Formula	Symmetry	System	Functional	Ionization potential [eV]
ordered In0.5Ga0.5N(11-20) surface	P3m1, trigonal	10.1 Å slab	DFT (LDA)	5.8